DFT results

compound; symmetry; theory; net magnetic moment [μB per atom]
AgGeH3I3N; Cc, no. 9; HSE; 0.00
Al3BO6; Pm, no. 6; r²SCAN; 0.00
G-phase Al12Mn; -; r²SCAN; 0.00
Al10Cu3GaO18; C2/m, no. 12; r²SCAN; 0.00